Calculated properties

Crystal & Case & Method & Minimum nonbonded W(ads)···S(surf) distance [Å] & Maximum adsorption-induced W–F bond length change [Å] \\
\hline
WF$_6$ adsorbed on zb-ZnS(110) with one H$_2$S per top-layer Zn, 1/3 dissociated into SH and H & coverage 0.82 per nm², intact & r2SCAN+rVV10 & 4.20 & 0.017 \\